Simulation summary

CdPb6STe6 [R3m, #160], (0001) biaxial strain, ε = -0.75% by DFT-r2SCAN → calculated smallest direct gap 0.958 eV